| Crystal | Symmetry | System | Method | Result |
|---|---|---|---|---|
| B20 TcSi | - | (2 0 1) facet | r2SCAN | workfunction 4.55 eV |
| Er3Ni3Cu | Cmcm | - | phonons alone in r2SCAN, at 300 K | electron mean free path at 300 K 4.45 nm |